First-principles data

Cd10SSe5Te4 [P1], neutral Cu interstitial, 40-atom cell / PBEsol / theoretical energy separation between the highest filled and lowest empty states: 0.000 eV
Zr4CoAg [P4/mcc], Hf incorporated on the Zr sublattice, 1/16 substitution / HSE06 / theoretical energy separation between the highest filled and lowest empty states: 0.000 eV